Simulation summary

Q: What does DFT (r2SCAN) give for the crystalline W₃Zr/a-ZrO₂ interface (remark: a learned potential made the glass)?
A: The electrode work function (WF) after interface cleavage is 3.940 eV and the unrelaxed work of separation is 3.268 J/m2.